crystal & space group & case & theory & remark & result \\
\hline
cubic Si (elemental silicon) & Fd-3m, No. 227 & Cr interstitial at the (111) coherent twin boundary, net charge +1 e & PBEsol on r²SCAN geometries & not checked against measurements & segregation energy for the most stable site in the planar fault, with negative values meaning binding -0.008 eV \\
hexagonal Ru (elemental ruthenium) & P63/mmc, No. 194 & chlorine interstitial migration, rate-limiting transition state for 3D diffusion, Cl adjacent to 7 Ru & r2SCAN meta-GGA & rough, from a coarse k-mesh & Ω_rel 20.6 Å^3 \\
N_Zr defect 4.3 Å beneath the Si-terminated (021) surface of ZrSi2 & - & axes c < a < b, N relaxes off the site & rev-vdW-DF2 & this method missed its lab check on pure metals & energy change on replacing one zirconium atom with nitrogen drawn from gaseous NH3 less 3/2 H2, the removed atom going to solid zirconium 3.98 eV; solute segregation energy (zero at the corresponding site 4.6 Å deep, negative where this site is more stable) -0.44 eV \\
S at the Rh(111)/TiN(111) coincidence interface with N-terminated TiN & - & areal solute density 1/1.00 nm⁻², commensurate 16:13 surface cells, θ = 13.9°, ε(TiN) = -0.4%, -0.4% & RPBE & the same calculation in r2SCAN missed its lab check; an idealized interface, with no sites tried inside the TiN & Rice-Wang strengthening energy per solute atom (positive = strengthening, negative = embrittling), solute remaining on the Rh surface -2.03 eV \\
α-cristobalite SiO2(101) with 4.9 single silanols per nm² & - & reaction O-H* + AlMe2(OiPr) → O-AlMe2* + iPrOH (first ligand exchange), 1.63 nm² cell & r²SCAN+rVV10 & this method missed its lab check on barriers & activation energy from the adsorbed state 0.24 eV; energy of the transition state with respect to the infinitely separated reactants -1.43 eV; reverse barrier from the adsorbed products 0.80 eV; effective activation barrier E_eff (maximum height of any state above any preceding state, desorption included) 1.40 eV \\
an O vacancy in amorphous In-Ga-Zn oxide (In:Ga:Zn = 5:1:3) & - & Fermi level at the conduction band minimum, against ½O2 & HSE06 (relaxed in HSE06) & a learned potential made the glass; not checked against measurements & site-to-site variation (standard deviation) of ΔHf for the defect with charge +2 0.57 eV \\
bare W(110) & - & reaction [C5H7O2]* + Hf(NMe2)4 → NMe2* + [C5H7O2]Hf(NMe2)3* (Hf(NMe2)4 = tetrakis(dimethylamido)hafnium) at a full inhibitor layer of acetylacetone (enol) (bound by Hacac → C5H7O2* + ½ H2; 2.7 per nm²), 1.48 nm² cell & optB88-vdW//r²SCAN+rVV10 & not checked against measurements; from a constrained structure, not a true saddle & apparent activation energy relative to the separated reactants 2.21 eV; activation barrier from the adsorbed state 3.14 eV \\
Si(nPr)Cl3 adsorbed on hydroxylated monoclinic HfO2(-111), with 2.3 terminal OH and 2.3 bridging OH per nm² & - & 0.76 intact molecules per nm² & r²SCAN+rVV10 & at best metastable, as a reacted form is lower in r2SCAN+rVV10 & adsorbate net charge from Bader analysis 0.07 e; E_vac(after adsorption) − E_vac(before adsorption) 0.02 eV \\
the reaction CH2CH(O)CH2NC* → CH2CHCH2NC* + O* on Ni-terminated δ-Ni2Si(100) (axes b < a < c) & - & - & RPBE//rev-vdW-DF2 & - & forward barrier Ea,fwd, referenced to the adsorbed reactant 0.54 eV \\
zinc-blende InP & F-43m & vacancy of In next to interstitial H, charge -2 & r2SCAN meta-GGA & such values missed their lab check, which had only other elements; one k-point can split like atoms by about 0.3 eV & initial-state shift in P 2p core-electron binding energy (ΔCEBE) from its perfect-crystal value, for a single atom 2.1 Å from the defect center -0.24 eV; P 2p binding-energy shift from the defect-free crystal in the initial-state approximation (average of 3 atoms 2.5 Å from the defect center) -1.00 eV; In 3d binding-energy shift from the defect-free crystal in the initial-state approximation (average of 3 atoms 3.7 Å from the defect center) -0.35 eV; In 3d binding-energy shift from the defect-free crystal in the initial-state approximation (average of 6 atoms 4.1 Å from the defect center) -0.61 eV; In 3d binding-energy shift from the defect-free crystal in the initial-state approximation (average of 3 atoms 4.6 Å from the defect center) -0.61 eV \\
wurtzite AlN & P63mc & Ge on Al's site, charge 0, spin 1/2, about Cs symmetry, nucleus: Al with 4 N at 1.89 to 1.90 Å, 5.2 Å from the atom with the most spin & r²SCAN on HSE06 geometries & this charge is never the stable one & ²⁷Al quadrupolar coupling constant 1.71 MHz; atomic spin population (Voronoi partitioning) 0.003 electrons \\
porous organosilicate glass (SiCOH) with two methyl groups to three Si (modelled as Si27C18O45H54) & - & one Ar atom & r²SCAN+rVV10 & not checked against measurements; the glass is a bond-switching model; in some cells the top is approximate, as no saddle converged & 5-cell median of the bottleneck energy on the easiest permeation path through the glass, relative to the permeant in vacuum -0.10 eV; ZPE-corrected permeation barrier (highest point on the lowest-barrier path through the glass, relative to the free gas, median of 5 cells) -0.10 eV; median diffusion barrier over 5 cells (highest point on the lowest-barrier path through the glass, relative to the lowest-energy site) 0.08 eV; ZPVE-corrected diffusion energy barrier (top of the easiest percolation path through the glass, lowest-energy site taken as zero, median over 5 cells) 0.08 eV \\
InGaZnO4 (amorphous, quench rate = 270 K/ps) & - & Ga atom (neighbours O at 1.84, 1.86, 1.86 and 1.88 Å; nearest metal In at 3.01 Å), melt-quench model no. 1, without defects & r²SCAN ΔSCF & not checked against measurements; a learned potential made the glass & ΔBE(Ga 2p) relative to the Ga mean in the defect-free film -0.05 eV \\
amorphous In-Ga-Zn-O (In:Ga:Zn = 3:2:1) & - & Ga atom (neighbours O at 1.83, 1.90, 1.95 and 2.32 Å; nearest metal Zn at 2.48 Å; 1.93 Å from the defect) with the most spin in its sphere at an O vacancy (charge +1; the missing O was bonded to 1 In, 1 Ga and 2 Zn; nearest metals Ga at 1.9 Å, Zn at 2.2 Å, Zn at 2.2 Å, In at 2.4 Å and In at 3.5 Å) & r2SCAN meta-GGA & a learned potential made the glass; it may ionize in a larger cell; this form is never the stable one in HSE06 & s-channel spin population in the atom's projector augmented-wave sphere 0.063 electrons; p spin population ρp inside the atom's PAW sphere 0.079 electrons; d-orbital spin population in the atom's PAW sphere 0.016 electrons \\
AlCp adsorbed on Al/Co-terminated CoAl(110) & - & - & optB88-vdW//rev-vdW-DF2 & the same calculation in rev-vdW-DF2 missed its lab check on binding energies & Gibbs adsorption energy within the harmonic approximation at 200 °C and 10 Pa -1.70 eV; Gibbs adsorption energy within the harmonic approximation at 300 °C and 10 Pa -1.46 eV; Gibbs adsorption energy within the harmonic approximation at 400 °C and 10 Pa -1.22 eV \\
bare NiAl(110) surface & - & surface Ni atom (bonded to 6 Al and 4 Ni, and to 2 O of the adsorbate; 0.2 Å below the adsorbate-free surface's top heavy atom) beside reacted O3 (split into 3 × O (on Al and Ni)), adsorbed at a surface density of 1.08 × 10¹⁴ per cm² & r²SCAN ΔSCF on r²SCAN+rVV10 geometries & its lab check passed, but had no case like this; other products may be lower & nickel 2p3/2 electron binding energy below the Fermi level after calibration against a single experimental peak 852.31 eV; EB(Ni 2p3/2) − EB(substrate Ni 2p3/2) -0.56 eV; Ni 2p3/2 initial-state shift vs. the substrate line -0.13 eV; final-state term of ΔEB(Ni 2p3/2) relative to the substrate peak -0.43 eV \\
amorphous In-Ga oxide (In:Ga = 3:1) & - & O atom (bonded to 2 In and 2 Ga; 3.00 Å from the defect) at an O vacancy (charge +2; the missing O was bonded to 2 In and 1 Ga; nearest metals In at 2.1 Å, Ga at 2.4 Å, In at 2.8 Å, In at 3.1 Å and In at 3.5 Å) & HSE06 on r²SCAN geometries & such values missed their lab check; a learned potential made the glass; includes a lasting rearrangement of the glass & ¹⁷O quadrupolar coupling constant C_Q 2.68 MHz \\
dissociation step *CHNH2 → *NH2 + *CH on the (321) facet of Mo & - & - & rev-vdW-DF2 & not checked against measurements & ΔrE for separately adsorbed species -1.68 eV \\
an isolated pair of neutral Al and La atoms & - & lowest electronic state found, head-on collision, by centre-of-mass energy & scalar-relativistic r²SCAN & not checked against measurements; r2SCAN's free La atom has a configuration that isn't the lowest in CCSD(T) & distance of closest approach r0 at E = 1 eV 2.045 Å; distance of closest approach r0 at E = 3 eV 1.905 Å; distance of closest approach r0 at E = 10 eV 1.673 Å; distance of closest approach r0 at E = 30 eV 1.414 Å; distance of closest approach r0 at E = 100 eV 1.086 Å \\
neutral Ne atom interacting with a neutral K atom in vacuum & - & lowest electronic state found, positive when K carries the partial positive charge & scalar-relativistic r²SCAN & - & dipole moment μ at an interatomic distance of 0.9 Å 1.52 D; dipole moment μ at an interatomic distance of 1 Å 0.80 D; dipole moment μ at an interatomic distance of 1.1 Å 0.29 D; dipole moment μ at an interatomic distance of 1.2 Å 0.08 D; dipole moment μ at an interatomic distance of 1.3 Å -0.09 D; dipole moment μ at an interatomic distance of 1.4 Å -0.28 D \\
Al(NEt2)3 adsorbed on hydroxylated α-Al2O3(0001), with 15.3 bridging OH per nm² & - & coverage 0.73 per nm², intact & HSE06-D3//r²SCAN+rVV10 & not checked against measurements; counts from the monomer, though the vapour can be largely dimers; a bond of the surface opens & adsorption energy E_ads (negative = exothermic) -1.87 eV \\
zinc-blende GeSi & F-43m & Sr on Si's site & DD-RSH-CAM & - & distance between Sr and its nearest neighbor Ge in the +1 charge state 2.81 Å; magnitude of the Sr displacement from its lattice site for defect charge +1 1.25 Å; distance between Sr and its nearest neighbor Ge in the 0 charge state 2.80 Å; magnitude of the Sr displacement from its lattice site for defect charge 0 1.25 Å; distance between Sr and its nearest neighbor Ge in the -1 charge state 2.81 Å; magnitude of the Sr displacement from its lattice site for defect charge -1 1.24 Å \\
Si DB with Si_2O backbonding near the Al2O3/Si(001) interface & - & 0.6 Å into the Si from interface 1, the upper (001) face of Si against Al2O3, total charge 0, reaction: Si• + H2 → Si-H + H & LC-ωPBE & one path at one site in one model; the released atom ends up bonded, not free; may include a change elsewhere in the stack; the same calculation in HSE06 missed its lab check & relative energy of the initial state (zero: separated neutral dangling bond and H2 gas molecule) 0.16 eV; saddle-point energy relative to the neutral dangling bond and H2 at infinite separation 1.02 eV; reaction energy at infinite separation of reactants and products 0.96 eV \\
Li2PtSb & F-43m & r2SCAN structure & LAK & - & Sharvin conductance per unit area through the (001) plane 0.630 ×10¹⁵ S/m²; Sharvin conductance per unit area through the (110) plane 0.637 ×10¹⁵ S/m²; Sharvin conductance per unit area through the (111) plane 0.662 ×10¹⁵ S/m² \\
gas-phase dissociative electron attachment e⁻ + InMe2(acac) → InMe(acac) + CH3⁻ & - & acac: acetylacetonato & PBE0-D3(BJ)//ωB97X-D3(BJ) & not checked against measurements & thermochemical onset at 0 K 2.79 eV \\
beta-carborundum & - & missing carbon atom complexed with an oxygen-for-carbon substitution, lowest-energy structure taken separately for each charge & DD-r²SCAN & not checked against measurements & minimum principal component of the elastic dipole tensor for q = 0 (positive = expansive) -27.2 eV; P2 (q = 0), elastic dipole tensor eigenvalue with P1 ≤ P2 ≤ P3 (positive for expansion) 4.4 eV; largest principal value of the elastic dipole tensor in charge state 0 (positive for lattice expansion) 16.2 eV \\
magnesium replacing hafnium paired with a vacancy of oxygen at the 180-degree domain wall on (010) in polar orthorhombic (Pca21) Hf0.5Zr0.5O2 & - & tetragonal distortion in antiphase across a Pbca-like boundary, polar layers not offset, cation planes alternating along the c axis, net charge 0, pair at nonpolar parent coordinates (0, 0, 0) and (0.25, -0.25, 0.25), O site of coordination number 3, 53 Å² of boundary per pair, boundary motion with O traversing the cation plane & HSE06 on r²SCAN+rVV10 geometries & not checked against measurements & domain-wall step barrier through the defect, easier direction 1.021 eV; energy barrier for the domain wall to step through the defect in the harder direction 1.098 eV; overall activation energy for the domain wall to cross the defect, easier direction 1.065 eV; overall barrier to wall passage through the defect, higher-barrier direction 1.098 eV; total barrier to moving the same area of domain wall with no defect present 0.849 eV \\
bare (0001)-oriented cobalt surface & - & surface Co atom (bonded to 9 Co, and to Si of the adsorbate; 0.1 Å below the adsorbate-free surface's top heavy atom) beside reacted Si(nPr)Cl3 (split into C3H7ClSi (on Co) and 2 × Cl (on Co)), adsorbed at a surface density of 1.19 × 10¹⁴ per cm² & RPBE ΔSCF on r²SCAN+rVV10 geometries & its lab check passed, but had no case like this; its calibration, in a metal, may not carry over; other products may be lower; about the mean of a spin-split line & cobalt 2p3/2 electron binding energy below the Fermi level after calibration against a single experimental peak 778.33 eV \\
orthorhombic B2NiTa & Pnma, No. 62 & crystal structure from r2SCAN, cell edges b, a, c in order of increasing length & HSE06 hybrid DFT & - & Sharvin conductance per unit area through the (111) plane 0.356 ×10¹⁵ S/m² \\
surface reaction H2O(ads) + O(ads) → 2 OH(ads) on Cu(111) & - & - & RPBE//rev-vdW-DF2 & not checked against measurements & ΔrE for separately adsorbed species -0.26 eV \\
Hf(OiPr)4 adsorbed on hydroxylated anatase TiO2(001), with 4.7 terminal OH per nm² & - & 0.39 intact molecules per nm² & HSE06-D3//r²SCAN+rVV10 & not checked against measurements; distant slab atoms move, so it may depend on the cell's size; the real surface's reconstruction is left out; counts from the monomer, though the vapour can be largely dimers & adsorption energy E_ads (negative = exothermic) -2.62 eV \\
gas-phase reaction Al(CH3CH(CH3)O)(CH3)2 + Si(OH)(OSiH3)3 → Al(OSi(OSiH3)3)(CH3CH(CH3)O)(CH3) + CH4 & - & second reactant: a molecular model of a lone silanol; surface modeled: silica & transition-state theory with Eckart tunneling on r²SCAN-D4//ωB97X-D3(BJ) & not checked against measurements; overstated, as the saddle lies below the reactants & log10 of the high-pressure-limit rate constant (cm³ molecule⁻¹ s⁻¹) at 100 °C -12.3; log10 of the high-pressure-limit rate constant (cm³ molecule⁻¹ s⁻¹) at 200 °C -13.7; log10 of the high-pressure-limit rate constant (cm³ molecule⁻¹ s⁻¹) at 300 °C -14.5; log10 of the high-pressure-limit rate constant (cm³ molecule⁻¹ s⁻¹) at 400 °C -15.0 \\